First-principles data

rev-vdW-DF2 gives SiF adsorbed on the Ir(111) surface (remark: this method missed its lab check) an E<sub>f</sub> [HF(g)/SiH<sub>4</sub>(g)/H<sub>2</sub>(g) reference] of -3.32 eV.
DFT (r2SCAN) gives interstitial oxygen at the asymmetric Σ27 grain boundary (1 -4 1)/(-11 -4 5) in body-centred cubic molybdenum (35.4° misorientation) (site ranked 46 of 87 from the most stable by a learned potential, 0.79 solute atoms per nm²) (remark: not checked against measurements; the solute changed the boundary's structure) a segregation energy E<sub>seg</sub>, referenced to the lowest-energy site in bulk Mo (negative means segregation is favorable) of -1.68 eV.
r2SCAN+rVV10 predicts that N<sub>2</sub>O on clean Ta-terminated θ-TaN(0001) (coverage 1.12 per nm², intact) (remark: the surface is metastable, as it has a lower form; at best metastable, as a reacted form is lower in r2SCAN+rVV10) has a deformation energy of the substrate of 0.46 eV, a molecular deformation energy on adsorption of 4.10 eV, an E<sub>int</sub> between the deformed adsorbate and surface of -8.39 eV, a nonlocal correlation contribution to the adsorption energy (dispersion) of -0.29 eV, a ΔZPVE upon adsorption of -0.03 eV and a highest harmonic ν̃ of the adsorbate of 1018 cm-1.
r2SCAN on HSE06 geometries predicts that tantalum at an interstitial site in monoclinic hafnium oxide (No. 14) (charge -2, spin 1/2, about C1 symmetry, nucleus: Hf with 7 O at 2.03 to 2.24 Å, 5.23 Å from the atom with the most spin) (remark: this charge is never the stable one) has a local spin population from Voronoi analysis of 0.015 electrons.
RPBE gives S substituting for Ru at the coincidence interface of RuAl(110) with Ta-terminated WC-type TaN(0001) (one solute atom per 1.51 nm², matched at 6:10 surface cells, rotated by 24.7°, TaN strained by 1.6% and -0.5%) (remark: the same calculation in r2SCAN missed its lab check; an idealized interface, with no sites tried inside the TaN; the conductor would break within itself first) a change in Griffith work of interfacial separation per solute atom (Rice-Wang, negative if embrittling), solute on the TaN fracture surface of -3.44 eV.
B2GP-PLYP-D3(BJ)//ωB97X-D3(BJ) gives the gas-phase dissociative electron attachment e⁻ + SiHEt2 → SiEt2⁻ + H (remark: not checked against measurements) a 0 K thermochemical threshold energy of 2.29 eV.
r2SCAN ΔSCF predicts that a substitutional oxygen impurity adjacent to a substitutional tin impurity in C (carbon) (No. 227) (charge -2, atom: Sn with 1 O at 1.82 Å and 7 C at 1.93 to 2.55 Å, part of the defect) (remark: such values missed their lab check, which had only other elements) has a Sn 3d XPS chemical shift vs. Sn on the C site (q = 0) of -2.48 eV, an initial-state contribution to the Sn 3d core-level shift relative to substitutional Sn on the C site in charge state 0 of -2.58 eV and a final-state screening term in ΔE<sub>B</sub>(Sn 3d) relative to Sn_C(q = 0) of 0.10 eV.
LDA on r2SCAN+rVV10 geometries predicts that a free-standing Hf<sub>0.5</sub>Zr<sub>0.5</sub>O<sub>2</sub> slab (parent phase: polar orthorhombic Pca21, orientation: (100), cation layers: 6) (polar axis c, Hf and Zr in alternate planes, with 2 H2O taken up on each face per 26 Å² cell) (remark: the same calculation in r2SCAN+rVV10 missed its lab check) has a surface formation energy (mean of both faces, relative to the crystal and free H2O at 0 K) of -0.44 J m-2 and a ΔE<sub>ads</sub> per H<sub>2</sub>O vs. the bare slab (exothermic if negative) of -1.800 eV.
ωB97M-V//ωB97X-D3(BJ) predicts that the gas-phase dissociative ionization e⁻ + MgCl(NH2) → Mg(NH2)⁺ + Cl + 2 e⁻ (remark: not checked against measurements) has a 0 K thermochemical threshold energy of 11.92 eV.
r2SCAN-D4//PBE0-D3(BJ) gives the gas-phase reaction AuMe3(PMe3) + NH3 → AuMe2(NH2)(PMe3) + CH4 (remark: not checked against measurements; the barrier from the reactants' complex may be much higher) an enthalpy of activation at 298 K (one step, relative to separated reactants) of 163.0 kJ mol⁻¹.
DFT (r2SCAN) gives an O atom (bonded to 3 In and 1 Ga; 3.06 Å from the defect) at an O vacancy (charge +2; the missing O was bonded to 2 In and 1 Zn; nearest metals In at 2.2 Å, Zn at 2.5 Å, Ga at 2.9 Å, In at 3.4 Å and Zn at 3.5 Å) in InGaZnO<sub>4</sub> (amorphous, quench rate = 3 K/ps) (remark: such values missed their lab check; a learned potential made the glass) a ¹⁷O QCC (C_Q) of 2.10 MHz and an electric field gradient asymmetry parameter of 0.85.
r2SCAN+rVV10 predicts that the reaction O-H* + SiMe3(NMe2) → O-SiMe3* + HNMe2 (SiMe3(NMe2) = (dimethylamino)trimethylsilane) on hydroxylated (0001) surface of hexagonal La<sub>2</sub>O<sub>3</sub> with 10.0 OH groups per nm² (1.20 nm² cell) (remark: the slab has a lower form; the surface has many forms, and lower ones may exist) has a H–N separation at the saddle point for the bond that forms of 1.59 Å, a Si–O separation at the saddle point for the bond that forms of 1.78 Å, a d<sub>TS</sub>(O–H) of the bond cleaved in the reaction of 1.03 Å, a d<sub>TS</sub>(Si–N) of the bond cleaved in the reaction of 2.08 Å, a TS imaginary frequency (lower bound) of 78 cm-1 and a zero-point energy of the transition state less that of the separated reactants of 0.03 eV.